Simulation summary

formula & case & theory & remark & d(Si_ads–Co_surf), shortest [angstrom] & shortest silicon-silicon bond from adsorbate to surface [angstrom] & longest intra-adsorbate Cl-Si bond length [angstrom] & silicon–hydrogen bond length in the adsorbate [angstrom] \\
\hline
SiHCl2 adsorbed on Si-terminated CoSi2(111) precovered with 4.0 (Cp) per nm² & 1.49 nm² cell & rev-vdW-DF2 & the layer has a lower arrangement that the search missed & 2.25 & 2.71 & 2.13 & 1.50 \\